Computed values

We ran r2SCAN meta-GGA on MnP-type PtSi(010) capped with a thin melt-quenched Al2O3 layer (overlayer of 49 atoms/nm², configurational average (n = 2), 134 Å² surface supercell) (remark: a learned potential made the layer) and found that its mean length of the Pt–Al bonds joining the added atoms to the substrate is 2.58 Å, its mean length of the Si–Al bonds joining the added atoms to the substrate is 2.62 Å and its mean length of the Si–O bonds joining the added atoms to the substrate is 1.68 Å.